Calculated properties

| crystal | space group | system | functional | remark | result |
|---|---|---|---|---|---|
| 4H-SiC | P63mc | Cl on C's site next to interstitial C, on the hexagonal site of C, net spin 0 μB at charge +1 and 1 μB at charge 0, in a metastable form at charge +1 | HISS | it has rearranged away from the named sites; such barriers missed their lab check, and real ones can be far lower | Marcus barrier for conduction-band electron capture by the +1 charge state 0.07 eV; hole capture barrier from Marcus theory (initial charge state 0) 2.05 eV |
| ferroelectric orthorhombic HfO<sub>2</sub> | - | C<sub>O</sub> center, O site type: 4 × Hf at mean 2.18 Å, spin polarization 0 μB at q = +4 and 1 μB at q = +3, metastable minimum used for q = +4 | DD-r²SCAN | it has rearranged away from the named sites; such barriers missed their lab check, and real ones can be far lower | Marcus barrier for conduction-band electron capture by the +4 charge state 1.04 eV; classical activation energy for hole capture at charge +3, from the CC diagram 0.27 eV; hole capture barrier from Marcus theory (initial charge state +3) 0.21 eV |